1. TaGeTe$_{4}$ (space group Cmc2$_{1}$, #36), 2D form, 1 layer: rVV10 cleaving energy 0.44 J/m^2
2. CdZn2S3 (space group Cc), (010) surface, 17.6 Å film: r²SCAN valence band maximum below the vacuum level 6.21 eV
3. Ge$_{2}$Si$_{2}$C(010) surface (space group Cm, #8), 3.6 Å film: HSE calculated band gap 1.21 eV
4. MgCuSnS$_{4}$ (space group Imma, #74), neutral S antisite on the Cu site (S$_{Cu}$), 28-atom cell, from the pure elements: LDA (remark: doubtful: it includes the strain energy of another functional's geometry) defect formation energy 1.30 eV